First-principles data

Cd3S2Te [Fdd2] by GGA-PBEsol -> calculated largest energy gap near the Fermi level 0.687 eV, calculated HOMO-LUMO gap 0.687 eV
hexagonal AlB₂N₃ [#186] by TASK -> calculated largest energy gap near the Fermi level 5.205 eV, calculated HOMO-LUMO gap 5.205 eV